First-principles data

Task: estimate the r2SCAN+rVV10 result for tetragonal Si2BP in No. 122.
Answer: density 2.69 g/cm³, energy above competing phases 36 meV/atom and cohesive energy 5.08 eV/atom